DFT results

compound & symmetry & system & theory & remark & result \\
\hline
ZnCo2Ga & Fm-3m & - & DFT (PBEsol) & - & density of states N(E) averaged over approximately E$_{F}$ ± 0.2 eV 0.590 states/eV per atom; average electron speed at the Fermi level 3.602 10⁵ m/s \\
Mg-Cu-Ga compound Mg$_{4}$CuGa & I422, no. 97 & biaxial ε$_{∥}$ = +3%, (100) plane & r²SCAN+SOC & - & density of states N(E) averaged over approximately E$_{F}$ ± 0.2 eV 0.328 states/eV per atom; strain energy 5.547 meV per atom; avg. in-plane stress (+ = tension) 1.698 GPa \\
Ti-Mo compound Ti$_{4}$Mo & R$\bar{3}$m, no. 166 & - & SCAN+rVV10 & - & density of states N(E) averaged over approximately E$_{F}$ ± 0.2 eV 0.982 states/eV per atom \\
Fe-Co compound Fe$_{2}$Co & P$\bar{3}$m1, no. 164 & - & PBEsol+SOC & - & density of states N(E) averaged over approximately E$_{F}$ ± 0.2 eV 0.451 states/eV per atom; largest atomic spin magnetic moment 2.681 μ_B; highest atom-resolved orbital moment m$_{L}$ in absolute value 0.077 μ_B \\
Pt2Mo-type VNi$_{2}$ & - & (001)-plane biaxial strain: -2.4%, cell clamped out of plane & r²SCAN-L & - & density of states N(E) averaged over approximately E$_{F}$ ± 0.2 eV 0.788 states/eV per atom; average electron speed at the Fermi level 3.702 10⁵ m/s \\
Y-Ir compound YIr & P6$_{3}$/mmc, no. 194 & - & DFT (r2SCAN) & - & density of states N(E) averaged over approximately E$_{F}$ ± 0.2 eV 0.965 states/eV per atom; average electron speed at the Fermi level 3.508 10⁵ m/s; intraband plasma frequency ω$_{p}$ (E ∥ c) 6.690 eV; (ρλ)_avg over directions 10.78 10⁻¹⁶ Ω m²; basal-plane resistivity scaling figure of merit (ρ$_{0λ}$) 16.51 10⁻¹⁶ Ω m²; (ρλ)_c 6.362 10⁻¹⁶ Ω m² \\
Hf3S4Te2 & C2/m & - & DFT-LDA & - & density of states N(E) averaged over approximately E$_{F}$ ± 0.2 eV 0.165 states/eV per atom \\
Y2ZrP3 & I4/mmm & -0.5% biaxial strain in the (001) plane & DFT (PBEsol) & - & density of states N(E) averaged over approximately E$_{F}$ ± 0.2 eV 0.259 states/eV per atom; strain energy 0.964 meV per atom; avg. in-plane stress (+ = tension) -1.490 GPa \\
WVTe$_{4}$ (tungsten vanadium telluride) & R3m, no. 160 & in the unit cell of WMoTe$_{4}$ & rVV10 & - & density of states N(E) averaged over approximately E$_{F}$ ± 0.2 eV 0.208 states/eV per atom; DOS spin polarization near E$_{F}$ -26.61 %; largest atomic spin magnetic moment 1.014 μ_B \\
Zn-Mo-Pt compound ZnMoPt$_{6}$ & P4/mmm, no. 123 & - & DFT (r2SCAN) & - & density of states N(E) averaged over approximately E$_{F}$ ± 0.2 eV 0.641 states/eV per atom \\
Ir-In compound IrIn$_{2}$ & C2/m, no. 12 & biaxial ε$_{∥}$ = +3%, (001) plane & r²SCAN+SOC & - & density of states N(E) averaged over approximately E$_{F}$ ± 0.2 eV 0.473 states/eV per atom \\
Ba$_{2}$Au$_{4}$ZnGaIn$_{2}$ & C222, no. 21 & - & HSE12s & - & density of states N(E) averaged over approximately E$_{F}$ ± 0.2 eV 0.502 states/eV per atom \\
Ta-Cu compound Ta$_{3}$Cu$_{2}$ & I4/mmm, no. 139 & - & mBEEF & - & density of states N(E) averaged over approximately E$_{F}$ ± 0.2 eV 0.550 states/eV per atom \\
BaLa2Ag3 & P4/mmm & - & vdW-DF2 & - & density of states N(E) averaged over approximately E$_{F}$ ± 0.2 eV 1.102 states/eV per atom \\
Ni-Cu-Al compound NiCu$_{2}$Al & P4/mmm, no. 123 & - & PBEsol+SOC & - & density of states N(E) averaged over approximately E$_{F}$ ± 0.2 eV 0.475 states/eV per atom; average electron speed at the Fermi level 5.356 10⁵ m/s \\
ZrPtGeSi & Pmn2$_{1}$, no. 31 & - & r²SCAN+SOC & - & density of states N(E) averaged over approximately E$_{F}$ ± 0.2 eV 0.338 states/eV per atom \\
Ti$_{6}$In$_{2}$N (titanium indium nitride) & Fm$\bar{3}$m, no. 225 & - & HISS & - & density of states N(E) averaged over approximately E$_{F}$ ± 0.2 eV 0.932 states/eV per atom \\
Ga$_{2}$Al$_{2}$NSb$_{3}$ & Cm, no. 8 & - & DFT (PBEsol) & - & density of states N(E) averaged over approximately E$_{F}$ ± 0.2 eV 0.149 states/eV per atom \\
SrFeCoSi2 & I-4m2 & +1.5% biaxial strain in the (001) plane & DFT-LDA & - & density of states N(E) averaged over approximately E$_{F}$ ± 0.2 eV 0.571 states/eV per atom \\
Hf4InGa & C2/m & - & DFT (r2SCAN) & doubtful: it relaxed to a cell whose proportions differ from the given one's by over 8% & density of states N(E) averaged over approximately E$_{F}$ ± 0.2 eV 0.379 states/eV per atom \\
La$_{2}$AuCuGe$_{2}$ (lanthanum gold copper germanide) & P$\bar{6}$m2, no. 187 & - & hybrid DFT (HSE06) & - & density of states N(E) averaged over approximately E$_{F}$ ± 0.2 eV 0.256 states/eV per atom; G$_{H}$ 49.94 GPa; E$_{Hill}$ 124.8 GPa; elastic constant C$_{11}$ 175.5 GPa; elastic constant C$_{12}$ 59.53 GPa; elastic constant C$_{13}$ 48.28 GPa \\
LaNiPdAs$_{2}$ (lanthanum nickel palladium arsenide) & I$\bar{4}$m2, no. 119 & biaxial ε$_{∥}$ = +0.5%, (110) plane & DFT-LDA & - & density of states N(E) averaged over approximately E$_{F}$ ± 0.2 eV 0.392 states/eV per atom \\
HfTi$_{2}$Te$_{6}$ (hafnium titanium telluride) & P$\bar{3}$1m, no. 162 & biaxial ε$_{∥}$ = -2%, (0001) plane & MS-B86bl & - & density of states N(E) averaged over approximately E$_{F}$ ± 0.2 eV 0.424 states/eV per atom \\
Ga$_{3}$SbN$_{3}$As & P3m1, no. 156 & in the unit cell of Ga$_{3}$AlN$_{3}$As & SCAN+rVV10 & doubtful: this method may have relaxed the cell to another structure than the given one & density of states N(E) averaged over approximately E$_{F}$ ± 0.2 eV 0.220 states/eV per atom \\